First-principles data

| Formula | Symmetry | Functional | Lowest zone-center optical phonon frequency (negative if imaginary) [cm⁻¹] |
|---|---|---|---|
| As2OTe2 | P4/nmm, tetragonal | MACE-MPA-0 (machine-learned potential) | -245.6 |